Computed values

ωB97M-V//ωB97X-D3(BJ) gives gaseous SiCl2(OtBu) (name: (tert-butoxo)dichlorosilicon) (remark: not checked against measurements) a vertical ionization energy of 8.21 eV, an AIE of 6.83 eV, an EA_v of 1.37 eV, an adiabatic electron affinity EA_ad of 2.56 eV and a first VDE of the corresponding monoanion of 3.46 eV.